Calculations on NiLaO3 [R-3c] with PBEsol+SOC yield an average DOS within approximately ±0.4 eV of the Fermi level of 0.442 states/eV per atom.